Simulation summary

Ge1 Nb1 Ni1 (P63mc) was studied in r2SCAN meta-GGA, where its heat of formation equals -0.44 eV per atom.
ordered Mg0.5Hg0.5S (Pmn21) was studied in DFT (PBEsol), where its heat of formation equals -0.75 eV per atom.
Within r²SCAN+SOC, Cu1 Pd3 W2 (Pmm2) is found to have a heat of formation of 0.09 eV per atom.
Within r2SCAN meta-GGA, Al1 B8 Ta1 Ti2 (P6/mmm) is found to have a heat of formation of -0.74 eV per atom.
Within LAK, ordered HgS0.25Se0.75 (P-4m2) (remark: doubtful: it includes the strain energy of another functional's geometry) is found to have a heat of formation of -0.05 eV per atom.
Ag1 Cd2 Ga1 Se4 (I-42m) was studied in DFT (PBEsol), where its heat of formation equals -0.49 eV per atom.
Within r²SCAN+SOC, Al6 As3 N2 P1 (P3m1) (remark: doubtful: it includes the strain energy of another functional's geometry) is found to have a heat of formation of -0.59 eV per atom.
Within rev-vdW-DF2, Al5As2Sb3 (Imm2) (remark: doubtful: it includes the strain energy of another functional's geometry) is found to have a heat of formation of -0.28 eV per atom.
C1 Ga1 Hf2 (R-3m) was studied in mBEEF, where its heat of formation equals -0.82 eV per atom.
RhB2 (Pmmn) was studied in RPA@r²SCAN, where its heat of formation equals -0.05 eV per atom.
Within SevenNet-l3i5 (machine-learned potential), Cr1 Ir3 (P2/m) (remark: not the ground state) is found to have a heat of formation of -0.21 eV per atom.
Ni1 Si4 Ti1 (P4/mmm) was studied in DFT-LDA (remark: doubtful: it includes the strain energy of another functional's geometry), where its heat of formation equals -0.45 eV per atom.
CsRb2TcO4 (I-4) was studied in r2SCAN meta-GGA (remark: doubtful: two programs disagree under PBEsol), where its heat of formation equals -1.68 eV per atom.
Au1 Ge2 La1 (R-3m) was studied in PET-OMat-S (machine-learned potential), where its heat of formation equals -0.59 eV per atom.
Hf2 O7 Pb2 Sr1 (I4/mmm) was studied in HSE06 hybrid DFT, where its heat of formation equals -2.60 eV per atom.
Within PET-MAD-S 1.6 (machine-learned potential), ordered In0.25Ga0.75P0.25Sb0.75 (Amm2) is found to have a heat of formation of -0.19 eV per atom.
SbGaS3 (R3c) was studied in WC, where its heat of formation equals -0.42 eV per atom.
Within optPBE-vdW, Al2 In1 Ir2 Ni1 Ti3 (Amm2) is found to have a heat of formation of -0.70 eV per atom.
MoNbAl6 (Cmmm) was studied in DFT-LDA, where its heat of formation equals -0.36 eV per atom.
Within HSE06 hybrid DFT, Mo1 Si8 V1 W2 (P4/mmm) is found to have a heat of formation of -0.44 eV per atom.
ordered NaCl0.75Br0.25 (Pm-3m) was studied in DFT (PBEsol), where its heat of formation equals -1.80 eV per atom.
Al1 Hf4 Ru1 (I422) was studied in DFT (PBEsol), where its heat of formation equals -0.29 eV per atom.
Within MACE-MPA-0 (machine-learned potential), Ge4 Lu2 Mn3 Ni1 (C222) is found to have a heat of formation of -0.50 eV per atom.
Within DFT-LDA, Ca1 I4 Sn1 (C2/m) is found to have a heat of formation of -1.46 eV per atom.